First-principles data

Formula, Space group, Case, Functional, Result
RaO, "P63/mmc, no. 194", -, DFT-PBEsol, volume 22 Å^3/atom
CdAg2I4, "I-42m, no. 121", "(101) facet, d_slab = 22.7 Å", DFT-HSE06, calculated band gap Eg 3.1 eV
Ni2Pt, "Cmcm, no. 63", -, MS-B86bl, magnetic moment 0.6 Bohr magnetons per atom
Mo3NbSSe7, "P3m1, no. 156", "neutral Cu_{i}, 36-atom supercell", r²SCAN+rVV10, maximum change in position of a host atom 0.199 angstrom